Computed values

AgRh5Se8 in I-4m2, point defect V(Rh)× (4-fold site), 28-atom supercell; HSE06; density of states within about 0.4 eV of the Fermi level 0.387 states/eV per atom
BaYB12 in Fm-3m; r2SCAN+D3(BJ); density of states within about 0.4 eV of the Fermi level 0.069 states/eV per atom